Calculated properties

* BaMg30MnO32 [No. 123]: hybrid DFT (HSE06) largest sphere-integrated Mn moment magnitude 4.20 μ_B
* Tl3AlCr2Se6 [C2/m]: DFT (r2SCAN) Fermi-level DOS including spin-orbit effects 0.07 per eV per atom